{"compound": "Al3 Ru1 Ti2", "space_group": "#194", "system": "(10-10) slab, 13.2 Å film", "method": "r2SCAN", "vacuum work function [eV]": 3.94}
{"compound": "Rh4 Sc3 Zn1", "space_group": "#166", "system": "(10-10) slab, 5.1 Å film", "method": "HSE06", "vacuum work function [eV]": 3.59}